DFT results

PBEsol + Boltzmann transport predicts that CuAl(20-1)-Al (C2/m), flat clean surface (cut with its top layer 0.51 Å above the next (Al) layer, termination variant 1, primitive surface cell, cell with β = 125°) (remark: the same calculation in r2SCAN missed its lab check on pure metals) has a surface diffuseness 1 − p (0 = fully specular) of 0.661, a resistivity increase due to surface scattering times film thickness, per surface, for thick films, averaged over the direction of current flow of 15.51 μΩ cm nm, a resistivity size-effect coefficient per surface, Δρ × t, thick-film limit, transport along [010] of 7.93 μΩ cm nm, a resistivity size-effect coefficient per surface, Δρ × t, thick-film limit, transport along [102] of 23.18 μΩ cm nm, an unrelaxed 1 − p, with p the Fuchs specularity parameter (0 for specular reflection) of 0.660 and a thickness-normalized surface resistivity contribution, Δρ·t per surface, thick film, hypothetical perfectly diffuse surface of 23.45 μΩ cm nm.

r²SCAN + Boltzmann transport gives Si-terminated fluorite NiSi2(111) roughened by 0.25 monolayer of its own atoms on random lattice sites (mean over 2 realizations, cleaved with the outermost layer 0.78 Å above the underlying (Ni) layer, in-plane cell area 151 Å²) (remark: this method missed its lab check on pure metals) a surface diffuseness 1 − p (0 = fully specular) of 0.692 and a (ρ_film − ρ0)·t/2 for a thick film with two identical surfaces of 20.97 μΩ cm nm.